Calculated properties

DFT (r2SCAN) gives Rb2CaCl2I2 in I4/mmm a Debye characteristic temperature from elastic data of 160.3 K.